Q: What does HSE06 hybrid DFT give for HfZrTiNi₄P₄ in Pm (remark: doubtful: the average over energy may be far from the value at the Fermi level itself, and can even change the other way)?
A: The DOS within ~0.4 eV of E_F is 0.189 states/eV per atom.

Task: estimate the HSE06 hybrid DFT result for substitutional Zn on the Sn site (Zn_{Sn}) in Ni3Sn-type Mn₃Sn (1 in every 6 substituted).
Answer: DOS within ~0.4 eV of E_F 0.498 states/eV per atom, spin polarization near the Fermi level -53.82 %, total magnetization of the cell 73.84 μB and largest single-site spin moment (m_max) 4.202 μB

Q: What does r2SCAN meta-GGA give for substitutional O on the C site (O_{C}) (site 4 of 5) in W₂Mo₂CrC₅ in Amm2 (1 in every 25 substituted)?
A: The DOS within ~0.4 eV of E_F is 0.182 states/eV per atom.

Task: estimate the r2SCAN+SOC result for substitutional Te on the Se site (Te_{Se}) in TiSnS₃Se in Imm2 (1 in every 6 substituted).
Answer: DOS within ~0.4 eV of E_F 0.159 states/eV per atom